{"compound": "Si7 Sn1", "space_group": "#160", "method": "SevenNet-0 (machine-learned potential)", "volume [Å³ per atom]": 21.8}
{"compound": "Cs1 H1 K1 P1", "space_group": "#156", "method": "BEEF-vdW", "elastic constant C11 [GPa]": 20.59, "elastic constant C12 [GPa]": 10.48, "elastic constant C13 [GPa]": 3.49, "elastic constant C33 [GPa]": 8.67, "elastic constant C44 [GPa]": 2.14}
{"compound": "Se3 Ta1 Te1 W1", "space_group": "#156", "system": "(0001) plane strained biaxially by +3%", "method": "rev-vdW-DF2", "volume [Å³ per atom]": 24.1}
{"compound": "Au1 Ca2 Pd1", "space_group": "#225", "method": "r2SCAN", "remark": "doubtful", "mean Fermi velocity [10⁵ m/s]": 7.037}
{"compound": "Fe1 Ru3 Sc4", "space_group": "#229", "method": "r2SCAN", "energy of formation [eV per atom]": -0.42}
{"compound": "Ca2 N2 Se1", "space_group": "#15", "method": "HSE06", "remark": "doubtful: it relaxed to a cell whose proportions differ from the given one's by over 8%", "energy of formation [eV per atom]": -1.04}
{"compound": "Ag1 Ga4 In1 S4 Se4", "space_group": "#111", "method": "HSE06", "calculated smallest direct gap [eV]": 1.673}
{"compound": "antiperovskite Sr₃PbO", "system": "under biaxial strain of +2% in the (110) plane, other dimensions fixed", "method": "PET-OMAD-S (machine-learned potential)", "energy relative to the unstrained cell [meV/atom]": 7.256, "mean in-plane stress, positive in tension [GPa]": 2.082}
{"compound": "H2InI2Br3", "space_group": "P1", "method": "HSE06+D3(BJ)", "calculated band gap [eV]": 3.48}
{"compound": "Be1 S4 Zn3", "space_group": "#115", "method": "evGW0@r2SCAN", "calculated band gap [eV]": 4.32}
{"compound": "Br4 Cu2 I2 Te1", "space_group": "#2", "method": "r2SCAN+D3(BJ)", "energy of formation [eV per atom]": -0.48}
{"compound": "Au1 La1 Se2", "space_group": "#58", "system": "under biaxial strain of -4.5% in the (010) plane, other dimensions fixed", "method": "r2SCAN", "calculated smallest direct gap [eV]": 1.681}
{"compound": "Nb2 S5", "space_group": "#43", "method": "r2SCAN", "remark": "doubtful: this method may have relaxed the cell to another structure than the given one", "lowest optical phonon at the zone centre (negative if imaginary) [cm⁻¹]": -67.02, "mean electronic relative permittivity": 4.937}
{"compound": "O8 Sc3 Y1", "space_group": "#8", "method": "r2SCAN+D3(BJ)", "mean electron mass [electron masses]": 1.57}
{"compound": "O4 Si1 Zr1", "space_group": "#186", "method": "MACE-MPA-0 (machine-learned potential)", "lowest optical phonon at the zone centre (negative if imaginary) [cm⁻¹]": 25.56}
{"compound": "Au1 Co1 S2", "space_group": "#166", "method": "HSE06", "energy of formation [eV per atom]": -0.47}
{"compound": "Cr1 Rh2", "space_group": "#63", "method": "r2SCAN", "energy of formation [eV per atom]": 0.00}
{"compound": "YTi2Ga4", "space_group": "I4/mmm", "method": "r2SCAN", "resistivity at 300 K [μΩ cm]": 39.7}
{"compound": "Pd2 Pt1 Sc1", "space_group": "#123", "method": "PBEsol", "elastic constant C13 [GPa]": 148.9, "elastic constant C33 [GPa]": 263.9, "elastic constant C44 [GPa]": 109.7, "Drude plasma energy (mean over directions) [eV]": 4.823, "Drude plasma energy (in the basal plane) [eV]": 4.520, "Drude plasma energy (along c) [eV]": 5.378}
{"compound": "Be1 Se3 Te2 Zn4", "space_group": "#44", "system": "-1.5% [010] uniaxial strain", "method": "r2SCAN", "longest distance from Zn to its first shell of neighbours [Å]": 2.603, "mean transverse strain [%]": 0.406}
{"compound": "Pb1 Ta2", "space_group": "#139", "method": "TM", "volume [Å³ per atom]": 19.5}
{"compound": "Al1 Pd2 Sr1 Ti1", "space_group": "#119", "method": "HSE06", "lowest optical phonon at the zone centre (negative if imaginary) [cm⁻¹]": 102.0}
{"compound": "V3GaO6", "space_group": "R3", "method": "r2SCAN", "volume [Å³ per atom]": 10.0}
{"compound": "Cu2 Ga1 In1 O4", "space_group": "#12", "method": "PBEsol", "shear modulus (Hill average) [GPa]": 47.28, "Young's modulus (Hill average) [GPa]": 128.2, "Poisson's ratio (Hill average)": 0.356, "longitudinal speed of sound in a polycrystal [km/s]": 5.776, "transverse speed of sound in a polycrystal [km/s]": 2.732}